Simulation summary

crystal	space group	case	functional	volume per atom [Å³ per atom]
SrNiSi	P4/nmm	biaxial ε∥ = +1%, (001) plane	MS-PBEl	24.1